{"compound": "Sr2IrO3", "space_group": "Immm", "method": "r²SCAN", "total magnetic moment per atom [μ_B/atom]": 0.00}
{"compound": "orthorhombic CuMnNiO4", "space_group": "Imma", "method": "r2SCAN+U", "remark": "the magnetic order is undecided", "total magnetic moment per atom [μ_B/atom]": 0.00}
{"compound": "monoclinic HgSe3Zn2", "space_group": "Cc", "method": "r2SCANh", "total magnetic moment per atom [μ_B/atom]": 0.00}
{"compound": "Ag2TeS3", "space_group": "Cc", "method": "r2SCAN+rVV10", "total magnetic moment per atom [μ_B/atom]": 0.00}
{"compound": "monoclinic CoGe2NNiSr2", "space_group": "Cm", "method": "r²SCAN", "total magnetic moment per atom [μ_B/atom]": 0.00}
{"compound": "cubic Sb3Sc4Te", "space_group": "Pm-3m", "method": "r2SCAN+rVV10", "total magnetic moment per atom [μ_B/atom]": 0.00}
{"compound": "hexagonal Sb3Sn3Ti10", "space_group": "P-62m", "method": "r2SCAN+rVV10", "total magnetic moment per atom [μ_B/atom]": 0.14}
{"compound": "triclinic Mg2O12Zr5", "space_group": "P-1", "method": "r2SCAN+rVV10", "total magnetic moment per atom [μ_B/atom]": 0.00}
{"compound": "tetragonal GeNb4Ni", "space_group": "P4/mcc", "method": "r²SCAN", "total magnetic moment per atom [μ_B/atom]": 0.00}
{"compound": "Pt3GaB", "space_group": "Cmcm", "method": "r²SCAN", "total magnetic moment per atom [μ_B/atom]": 0.00}
{"compound": "tetragonal CaO9Ti4", "space_group": "P4/n", "method": "r2SCAN+rVV10", "total magnetic moment per atom [μ_B/atom]": 0.00}
{"compound": "farringtonite-type Co3O8P2", "space_group": "P21/c", "method": "r2SCAN+U", "total magnetic moment per atom [μ_B/atom]": 0.00}
{"compound": "orthorhombic Ca3GdTe4", "space_group": "Pmmm", "method": "r²SCAN", "remark": "the magnetic order is undecided", "total magnetic moment per atom [μ_B/atom]": 0.00}
{"compound": "Y4SiTe3", "space_group": "Cmmm", "method": "r²SCAN", "total magnetic moment per atom [μ_B/atom]": 0.00}
{"compound": "tetragonal Cl4MnTl2", "space_group": "I4/mmm", "method": "r2SCAN+rVV10", "total magnetic moment per atom [μ_B/atom]": 0.00}
{"compound": "tetragonal InNi2Ti3", "space_group": "P4/mmm", "method": "r²SCAN", "total magnetic moment per atom [μ_B/atom]": 0.00}
{"compound": "hexagonal RbTe4Y3", "space_group": "P63/mmc", "method": "GGA-PBEsol", "total magnetic moment per atom [μ_B/atom]": 0.00}
{"compound": "triclinic Cu3Nb2O8", "space_group": "P-1", "method": "r²SCAN", "total magnetic moment per atom [μ_B/atom]": 0.00}
{"compound": "MgZn4Te5", "space_group": "I-4m2", "method": "r2SCAN+rVV10", "total magnetic moment per atom [μ_B/atom]": 0.00}
{"compound": "GeSb2O5", "space_group": "C2/c", "method": "HSE", "total magnetic moment per atom [μ_B/atom]": 0.00}
{"compound": "tetragonal CoIr3", "space_group": "I4/mmm", "method": "GGA-PBEsol", "total magnetic moment per atom [μ_B/atom]": 0.00}
{"compound": "defect chalcopyrite In2Te4Zn", "method": "r²SCAN", "total magnetic moment per atom [μ_B/atom]": 0.00}
{"compound": "tetragonal GeO8Zr3", "space_group": "I-42m", "method": "HSE", "total magnetic moment per atom [μ_B/atom]": 0.00}
{"compound": "monoclinic Ba3O9W2", "space_group": "C2/c", "method": "HSE", "total magnetic moment per atom [μ_B/atom]": 0.00}
{"compound": "monoclinic BaMgO3Sr", "space_group": "C2/c", "method": "HSE", "total magnetic moment per atom [μ_B/atom]": 0.00}
{"compound": "tetragonal Ca4O5Zn", "space_group": "I4", "method": "r²SCAN", "total magnetic moment per atom [μ_B/atom]": 0.00}
{"compound": "tetragonal Mg2OsY3", "space_group": "P4/mmm", "method": "r²SCAN", "total magnetic moment per atom [μ_B/atom]": 0.00}
{"compound": "hexagonal NdRh6Sb4", "space_group": "P-6m2", "method": "r2SCAN+rVV10", "remark": "4f moments left out", "total magnetic moment per atom [μ_B/atom]": 0.00}
{"compound": "monoclinic F8Mg3Na2", "space_group": "C2/m", "method": "r2SCAN+rVV10", "total magnetic moment per atom [μ_B/atom]": 0.00}
{"compound": "BiMnO3", "space_group": "C2/c", "method": "r2SCAN+U", "total magnetic moment per atom [μ_B/atom]": 0.80, "expt.": "saturation moment per atom 0.72 μB (monoclinic perovskite)"}
{"compound": "FeB-type GeZr", "method": "r2SCAN+rVV10", "total magnetic moment per atom [μ_B/atom]": 0.00}
{"compound": "Li2Cd2O3", "space_group": "R-3m", "method": "r²SCAN", "total magnetic moment per atom [μ_B/atom]": 0.00}